B2GP-PLYP-D3(BJ)//ωB97X-D3(BJ) predicts that gaseous Ge(SiH3) (name: (silyl)germanium) (remark: not checked against measurements) has a vertical IP of 7.60 eV, an IE_ad of 7.48 eV, an electron affinity (vertical) of 1.45 eV, an EA_ad of 1.57 eV and a negative-ion vertical detachment energy of 1.66 eV. ωB97M-V//ωB97X-D3(BJ) predicts that gaseous Ru(C4H6)(CO)2 (name: (butadiene)dicarbonylruthenium) (remark: not checked against measurements) has a vertical IP of 8.07 eV, an IE_ad of 6.99 eV, an electron affinity (vertical) of 0.89 eV, an EA_ad of 1.20 eV and a negative-ion vertical detachment energy of 1.52 eV. PBE0-D3(BJ)//ωB97X-D3(BJ) predicts that gaseous Cu(hfac) (name: (hexafluoroacetylacetonato)copper) (remark: not checked against measurements; the double hybrid and the other functionals disagree) has a vertical IP of 9.04 eV and an IE_ad of 8.64 eV. B2GP-PLYP-D3(BJ)//ωB97X-D3(BJ) gives gaseous GeMe(OMe) (name: methoxo(methyl)germanium) (remark: not checked against measurements) a vertical IP of 8.55 eV, an IE_ad of 8.17 eV, an electron affinity (vertical) of 0.13 eV, an EA_ad of 0.33 eV and a negative-ion vertical detachment energy of 0.47 eV. CCSD(T)//ωB97X-D3(BJ) predicts that gaseous SnH(OMe)2 (name: hydridodimethoxotin) (remark: not checked against measurements) has a vertical IP of 8.22 eV, an IE_ad of 7.30 eV, an electron affinity (vertical) of 1.86 eV, an EA_ad of 2.61 eV and a negative-ion vertical detachment energy of 3.25 eV. CCSD(T)//ωB97X-D3(BJ) gives gaseous Hf(NH2)3 (name: triamidohafnium) (remark: not checked against measurements) a vertical IP of 5.95 eV, an IE_ad of 5.86 eV, an electron affinity (vertical) of 0.33 eV, an EA_ad of 0.42 eV and a negative-ion vertical detachment energy of 0.59 eV. B2GP-PLYP-D3(BJ)//ωB97X-D3(BJ) gives gaseous CdH2 (name: cadmium dihydride) (remark: not checked against measurements) a vertical IP of 10.29 eV and an IE_ad of 10.06 eV. CCSD(T)//ωB97X-D3(BJ) predicts that gaseous GeMe2(vinyl) (name: dimethyl(vinyl)germanium) (remark: not checked against measurements) has a vertical IP of 7.16 eV, an IE_ad of 6.26 eV, an electron affinity (vertical) of 0.72 eV, an EA_ad of 1.38 eV and a negative-ion vertical detachment energy of 1.91 eV. PBE0-D3(BJ)//ωB97X-D3(BJ) predicts that gaseous RhOI2 (name: diiodooxorhodium) (remark: not checked against measurements) has a vertical IP of 9.08 eV, an adiabatic IE with rearrangement upon ionization of 9.40 eV and an EA_ad of 3.42 eV. r²SCAN-D4//ωB97X-D3(BJ) predicts that gaseous AuCl(N2) (name: chloro(dinitrogen)gold) (remark: not checked against measurements) has a vertical IP of 10.12 eV, an IE_ad of 10.14 eV, an electron affinity (vertical) of 0.33 eV, an adiabatic EA with the anion optimized to a complex of weakly interacting fragments of 0.87 eV and a vertical photodetachment energy of the anion (loosely associated fragments) of 2.59 eV. B2GP-PLYP-D3(BJ)//ωB97X-D3(BJ) gives gaseous SeS (name: selenium monosulfide) (remark: not checked against measurements) a vertical IP of 9.06 eV, an IE_ad of 9.07 eV, an electron affinity (vertical) of 1.54 eV and a negative-ion vertical detachment energy of 1.81 eV. B2GP-PLYP-D3(BJ)//ωB97X-D3(BJ) gives gaseous CuCl(NMe3) (name: chloro(trimethylamine)copper) (remark: not checked against measurements; the double hybrid and the other functionals disagree) a vertical IP of 9.22 eV and an IE_ad of 9.28 eV. ωB97M-V//ωB97X-D3(BJ) gives gaseous Ir(OMe)2 (name: dimethoxoiridium) (remark: not checked against measurements; a ground state's spin is unsure) a vertical IP of 8.14 eV, an IE_ad of 7.47 eV, an electron affinity (vertical) of 1.11 eV and an EA_ad of 1.77 eV. ωB97M-V//ωB97X-D3(BJ) predicts that gaseous NbO2Cl (name: chlorodioxoniobium) (remark: not checked against measurements) has a vertical IP of 11.16 eV, an IE_ad of 10.73 eV, an electron affinity (vertical) of 2.25 eV, an EA_ad of 2.44 eV and a negative-ion vertical detachment energy of 2.61 eV. B2GP-PLYP-D3(BJ)//ωB97X-D3(BJ) gives gaseous AlH(OEt) (name: ethoxohydridoaluminium) (remark: not checked against measurements) a vertical IP of 7.61 eV, an IE_ad of 6.69 eV, an electron affinity (vertical) of 0.66 eV, an EA_ad of 1.04 eV and a negative-ion vertical detachment energy of 1.40 eV. CCSD(T)//ωB97X-D3(BJ) gives gaseous SeH(SiH3) (name: hydrido(silyl)selenium) (remark: not checked against measurements) a vertical IP of 9.45 eV and an IE_ad of 9.19 eV. B2GP-PLYP-D3(BJ)//ωB97X-D3(BJ) gives gaseous Mo(OAc)2 (name: bis(acetato)molybdenum) (remark: not checked against measurements) a vertical IP of 8.07 eV and an IE_ad of 7.29 eV. PBE0-D3(BJ)//ωB97X-D3(BJ) predicts that gaseous InCl3(PH3) (name: trichloro(phosphine)indium) (remark: not checked against measurements) has a vertical IP of 10.47 eV, an electron affinity (vertical) of 0.52 eV, an adiabatic EA with the anion optimized to a complex of weakly interacting fragments of 1.85 eV and a vertical photodetachment energy of the anion (loosely associated fragments) of 3.55 eV. r²SCAN-D4//ωB97X-D3(BJ) predicts that gaseous Se(OH)(OMe) (name: hydroxo(methoxo)selenium) (remark: not checked against measurements) has a vertical IP of 8.72 eV, an IE_ad of 8.28 eV, an EA_ad of 0.93 eV and a negative-ion vertical detachment energy of 2.46 eV. CCSD(T)//ωB97X-D3(BJ) predicts that gaseous ZnMe(SiH3) (name: methyl(silyl)zinc) (remark: not checked against measurements) has a vertical IP of 9.15 eV and an IE_ad of 8.64 eV. PBE0-D3(BJ)//ωB97X-D3(BJ) predicts that gaseous Ge(tBu)Cl3 (name: (tert-butyl)trichlorogermane) (remark: not checked against measurements) has a vertical IP of 10.10 eV, an IE_ad of 9.27 eV, an EA_ad of 1.24 eV and a negative-ion vertical detachment energy of 2.85 eV. r²SCAN-D4//ωB97X-D3(BJ) gives gaseous RuCpMe (name: (cyclopentadienyl)(methyl)ruthenium) (remark: not checked against measurements) a vertical IP of 7.03 eV and an IE_ad of 6.75 eV. r²SCAN-D4//ωB97X-D3(BJ) predicts that gaseous GaCl(OMe) (name: chloro(methoxo)gallium) (remark: not checked against measurements) has a vertical IP of 8.82 eV, an IE_ad of 7.91 eV, an electron affinity (vertical) of 1.88 eV, an EA_ad of 2.55 eV and a negative-ion vertical detachment energy of 3.13 eV. r²SCAN-D4//ωB97X-D3(BJ) gives gaseous RhH2Cl (name: chlorodihydridorhodium) (remark: not checked against measurements; a species has a lower, rearranged form) a vertical IP of 9.28 eV, an electron affinity (vertical) of 1.37 eV and an EA_ad of 2.33 eV. ωB97M-V//ωB97X-D3(BJ) gives gaseous AlMeBr2 (name: dibromo(methyl)aluminium) a vertical IP of 10.60 eV and an IE_ad of 10.00 eV. B2GP-PLYP-D3(BJ)//ωB97X-D3(BJ) gives gaseous SiHI (name: iodosilylene) a vertical IP of 8.88 eV and an IE_ad of 8.64 eV. r²SCAN-D4//ωB97X-D3(BJ) predicts that gaseous NbBr4 (name: niobium tetrabromide) (remark: not checked against measurements) has a vertical IP of 7.37 eV, an IE_ad of 7.29 eV, an electron affinity (vertical) of 2.23 eV, an EA_ad of 2.61 eV and a negative-ion vertical detachment energy of 2.80 eV. PBE0-D3(BJ)//ωB97X-D3(BJ) gives gaseous V(NH2) (name: amidovanadium) (remark: not checked against measurements) a vertical IP of 6.65 eV, an IE_ad of 6.63 eV, an electron affinity (vertical) of 0.42 eV, an EA_ad of 0.44 eV and a negative-ion vertical detachment energy of 0.46 eV. PBE0-D3(BJ)//ωB97X-D3(BJ) predicts that gaseous IrMeCl (name: chloro(methyl)iridium) (remark: not checked against measurements; a ground state's spin is unsure; not a one-electron transition, so may not be a spectrum's first strong band) has a vertical IP of 8.66 eV. ωB97M-V//ωB97X-D3(BJ) gives gaseous CoCp(CNMe) (name: (cyclopentadienyl)(methyl isocyanide)cobalt) a vertical IP of 6.19 eV. PBE0-D3(BJ)//ωB97X-D3(BJ) predicts that gaseous InMe2(acac) (name: (acetylacetonato)dimethylindium) (remark: not checked against measurements) has a vertical IP of 8.14 eV, an IE_ad of 7.81 eV, an EA_ad of 0.25 eV and a negative-ion vertical detachment energy of 0.67 eV. B2GP-PLYP-D3(BJ)//ωB97X-D3(BJ) predicts that gaseous TaMe4 (name: tetramethyltantalum) (remark: not checked against measurements; a structure keeps a stray imaginary mode) has a vertical IP of 6.00 eV, an IE_ad of 5.60 eV, an electron affinity (vertical) of -0.06 eV and an EA_ad of 0.10 eV.